compound	case	theory	remark	result
Al2O3 (amorphous, bare surface)	surface Al atom (bonded to 3 O, and to C of the adsorbate; 0.3 Å below the adsorbate-free surface's top heavy atom) beside intact adsorbed CO, at a coverage of 0.90/nm²	r2SCAN ΔSCF on r2SCAN+rVV10 geometries	one small patch, and a learned potential made the glass	core-level Al 2p3/2 binding-energy shift (relative to the substrate's own line) -0.24 eV; initial-state part of the Al 2p3/2 shift (relative to the substrate's own line) -0.63 eV; final-state (screening) part of the Al 2p3/2 shift (relative to the substrate's own line) 0.39 eV
clean monoclinic HfO2(001) surface	Al atom (in AlCl2; bonded to 2 Cl, and to 2 O of the surface) of reacted AlCl3 (split into AlCl2 (on Hf and O) and Cl (on Hf)), at a coverage of 0.95/nm²	r2SCAN ΔSCF on r2SCAN+rVV10 geometries	not checked against measurements; the surface is metastable, as it has a lower form; other products may be lower	core-level Al 2p3/2 binding-energy shift (relative to Al bonded to 3 Cl in gaseous AlCl3) -3.18 eV; initial-state part of the Al 2p3/2 shift (relative to Al bonded to 3 Cl in gaseous AlCl3) -1.99 eV; final-state (screening) part of the Al 2p3/2 shift (relative to Al bonded to 3 Cl in gaseous AlCl3) -1.19 eV